{"compound": "the reaction Ru(chd)(CO)3* → Ru(cyclo[CH2CHCHCHCHCH])(CO)3* + H* on Ru(0001) precovered with 7.5 NH per nm²", "system": "1.59 nm² cell, chd: 1,3-cyclohexadiene", "method": "rev-vdW-DF2", "remark": "this method missed its lab check on clean surfaces' barriers; a lower path, on which other bonds change too, may exist", "activation energy (E_a) relative to the adsorbed reactant state [eV]": 1.64, "apparent activation energy relative to the gas-phase reactant [eV]": -1.27, "change in apparent activation energy relative to the clean surface, both measured from the gas phase [eV]": 1.92}